DFT results

Calculations on B_Ga–Fe_Ga in GaN (charge 0, spin 5/2, about C1 symmetry, nucleus: Ga with 4 N at 1.94 to 1.95 Å, 3.17 Å from the atom with the most spin) with r²SCAN on HSE06 geometries yield a quadrupole coupling eQVzz/h of ⁶⁹Ga of 4.35 MHz and a net spin on the atom (in its Voronoi cell) of 0.010 electrons.